DFT results

Zr2Al (I4/mmm, #139), same cell size and shape as Ti2Al | PBEsol | resistivity times mean free path, ρλ (in the basal plane): 7.378 10⁻¹⁶ Ω m² | resistivity times mean free path, ρλ (along c): 15.06 10⁻¹⁶ Ω m²